First-principles data

Task: estimate the r2SCAN result for a Zn atom (bonded to 4 O; 2.43 Å from the defect) at interstitial H (charge -1; as a hydroxyl; nearest metals Zn at 2.4 Å, In at 2.5 Å, In at 2.5 Å, In at 2.6 Å and Ga at 2.9 Å) in low-density amorphous structure of InGaZnO4 at 5.53 grams per cubic centimetre (remark: not checked against measurements; a learned potential made the glass; it may ionize in a larger cell; metals trap two of the electrons, and in HSE06 such forms are almost never as stable as charge +1; without the cell's charged background, about 0.2 eV higher per unit of positive charge; with the core hole its sign may differ).
Answer: initial-state contribution to the Zn 1s binding energy shift from the average over Zn atoms in the defect-free film 0.25 eV and Zn 1s binding energy shift in the initial-state approximation, relative to the same atom without the defect -0.02 eV